DFT results

Y2Pt9Sn (P4/mmm) | DFT-r2SCAN | EFG tensor eigenvalue Vzz for Y: 0.41 ×10²¹ V/m² | η of the EFG at Y: 0.00 | EFG tensor eigenvalue Vzz for Sn: -0.78 ×10²¹ V/m² | η of the EFG at Sn: 0.00
SmCuPb (P63mc) | DFT-r2SCAN | EFG tensor eigenvalue Vzz for Cu: 0.38 ×10²¹ V/m² | η of the EFG at Cu: 0.00 | modulus of the copper nuclear quadrupole coupling e²Qq/h: 2.01 MHz | highest pure quadrupole resonance frequency of copper: 1.01 MHz | EFG tensor eigenvalue Vzz for Pb: 16.7 ×10²¹ V/m² | η of the EFG at Pb: 0.00
Sr2ZnGeSi2 (P63/mmc) | DFT-r2SCAN | EFG tensor eigenvalue Vzz for Zn: 10.8 ×10²¹ V/m² | η of the EFG at Zn: 0.00 | modulus of the zinc nuclear quadrupole coupling e²Qq/h: 32.0 MHz | highest pure quadrupole resonance frequency of zinc: 9.60 MHz | EFG tensor eigenvalue Vzz for Si: -3.48 ×10²¹ V/m² | η of the EFG at Si: 0.00
Ba2LaMnTe5 (Cmc21) | r2SCAN+rVV10 | EFG tensor eigenvalue Vzz for La: -7.02 ×10²¹ V/m² | η of the EFG at La: 0.32 | modulus of the lanthanum nuclear quadrupole coupling e²Qq/h: 35.0 MHz | highest pure quadrupole resonance frequency of lanthanum: 7.41 MHz | EFG tensor eigenvalue Vzz for Mn: -2.99 ×10²¹ V/m² | η of the EFG at Mn: 0.39
ThHSI (R3m) | r2SCAN+rVV10 | EFG tensor eigenvalue Vzz for Th: 26.2 ×10²¹ V/m² | η of the EFG at Th: 0.00 | modulus of the thorium nuclear quadrupole coupling e²Qq/h: 1970 MHz | highest pure quadrupole resonance frequency of thorium: 591 MHz | EFG tensor eigenvalue Vzz for H: -0.46 ×10²¹ V/m² | η of the EFG at H: 0.00
YNi2AsN (Cmcm) | DFT-r2SCAN | EFG tensor eigenvalue Vzz for Y: 13.2 ×10²¹ V/m² | η of the EFG at Y: 0.11 | EFG tensor eigenvalue Vzz for Ni: -4.61 ×10²¹ V/m² | η of the EFG at Ni: 0.70 | modulus of the nickel nuclear quadrupole coupling e²Qq/h: 18.0 MHz | highest pure quadrupole resonance frequency of nickel: 9.73 MHz
Ca3Ag2 (Immm) | DFT-r2SCAN | EFG tensor eigenvalue Vzz for Ag: 3.73 ×10²¹ V/m² | η of the EFG at Ag: 0.53
TiTa2Cr (P4/mmm) | DFT-r2SCAN | EFG tensor eigenvalue Vzz for Ti: 0.41 ×10²¹ V/m² | η of the EFG at Ti: 0.00 | modulus of the titanium nuclear quadrupole coupling e²Qq/h: 2.44 MHz | highest pure quadrupole resonance frequency of titanium: 0.523 MHz | EFG tensor eigenvalue Vzz for Ta: 3.28 ×10²¹ V/m² | η of the EFG at Ta: 0.00
Na5Li3Br8 (R-3m) | DFT-r2SCAN | EFG tensor eigenvalue Vzz for Li: 0.011 ×10²¹ V/m² | η of the EFG at Li: 0.82 | modulus of the lithium nuclear quadrupole coupling e²Qq/h: 0.011 MHz | highest pure quadrupole resonance frequency of lithium: 0.006 MHz
YInGaSn (Pmmm) | DFT-r2SCAN | EFG tensor eigenvalue Vzz for Ga: 7.57 ×10²¹ V/m² | η of the EFG at Ga: 0.43 | modulus of the gallium nuclear quadrupole coupling e²Qq/h: 31.3 MHz | highest pure quadrupole resonance frequency of gallium: 16.1 MHz | EFG tensor eigenvalue Vzz for Sn: 14.9 ×10²¹ V/m² | η of the EFG at Sn: 0.02
Cs2Li2GeS4 (P-1) | r2SCAN+rVV10 | EFG tensor eigenvalue Vzz for Ge: -4.80 ×10²¹ V/m² | η of the EFG at Ge: 0.53 | modulus of the germanium nuclear quadrupole coupling e²Qq/h: 22.8 MHz | highest pure quadrupole resonance frequency of germanium: 3.70 MHz
C11H14ClN3O3S (P-1) | r2SCAN+rVV10 | EFG tensor eigenvalue Vzz for S: 16.1 ×10²¹ V/m² | η of the EFG at S: 0.49 | modulus of the sulfur nuclear quadrupole coupling e²Qq/h: 27.0 MHz | highest pure quadrupole resonance frequency of sulfur: 14.1 MHz | EFG tensor eigenvalue Vzz for Cl: 2.99 ×10²¹ V/m² | η of the EFG at Cl: 0.76